Ca2InGa2 (Cmmm, no. 65) was studied in r2SCAN meta-GGA, where its 4p orbital population per Ga atom (occupied states) equals 2.6 and its occupied Ga 4p band centre relative to EF equals -2.49 eV. CrFeB (Fmmm, no. 69) was studied in r2SCAN meta-GGA, where its 3d orbital population per Cr atom (occupied states) equals 5.1, its occupied Cr 3d band centre relative to EF equals -2.43 eV, its 3d orbital population per Fe atom (occupied states) equals 6.7, its occupied Fe 3d band centre relative to EF equals -2.84 eV, its 2p orbital population per B atom (occupied states) equals 2.7 and its occupied B 2p band centre relative to EF equals -4.70 eV.